| Crystal | Space group | Case | Functional | Remark | Result | experiment |
|---|---|---|---|---|---|---|
| alpha-anhydrous cadmium sulfate | - | +3% biaxial strain in the (001) plane | AM05 | - | strain-induced change in total energy 8.319 meV per atom; average in-plane stress (σxx + σyy)/2 (tensile > 0) 3.481 GPa | - |
| trigonal AlIn2N3 | P-3m1 | - | DFT (PBE) | doubtful | harmonic mean of the directional hole effective masses 0.693 m0 | - |
| SnWSeTe3 | P3m1 | at 1 GPa | DFT-LDA | - | density of states N(E) averaged over approximately EF ± 0.2 eV 0.383 states/eV per atom | - |
| trigonal digallium trisulfide (Ga2S3) | P-3m1 | - | PBE+D3(BJ) | - | mass per unit volume 4.136 g/cm3; average nearest-neighbor distance 2.402 Å; a-axis length 3.529 Å; c-axis lattice parameter 8.771 Å; Ga-site bond length averaged over the 6 nearest neighbours 2.494 Å | Ga2S3 (β): density 3.63 g/cm³ (300 K) |
| monoclinic Cd2ZnSSe2 | Cm | - | r2SCAN meta-GGA | - | average volume per atom 25.6 Å³/atom | - |
| NaCl-type scandium monophosphide | - | - | DFT (PBEsol) | - | a-axis length 5.251 Å; mass per unit volume 3.483 g/cm3; average nearest-neighbor distance 2.626 Å; shortest P–neighbor distance in the first coordination shell 2.626 Å; maximum first-shell bond length around phosphorus 2.626 Å | a = 5.312 Å (NaCl type), density 3.365 g/cm³ (NaCl type, powder, x-ray density) |
| tetragonal TaCo7 | P4/mmm | - | r2SCAN meta-GGA | doubtful: it includes the strain energy of another functional's geometry | E_form -0.02 eV/atom | - |
| tetragonal perovskite barium metatitanate | - | +1% biaxial strain in the (100) plane | MACE-MPA-0 (machine-learned potential) | - | strain-induced change in total energy 1.379 meV per atom; average in-plane stress (σxx + σyy)/2 (tensile > 0) 1.587 GPa | - |
| SnPbGe2 | R3m | - | RPBE | - | density of states N(E) averaged over approximately EF ± 0.2 eV 0.141 states/eV per atom | - |
| monoclinic ordered Sn0.4Si0.6 | Cm | -1% biaxial strain in the (001) plane | r2SCAN meta-GGA | - | average volume per atom 25.1 Å³/atom | - |
| CuBiSCl2 | Cmcm | +2% uniaxial strain along [100] | r2SCAN meta-GGA | - | conduction-band effective mass 0.44 m0 | - |
| orthorhombic NaAgH2O2 | P21212 | +2% uniaxial strain along [100] | DFT (PBE) | doubtful | harmonic mean of the directional hole effective masses 1.622 m0 | - |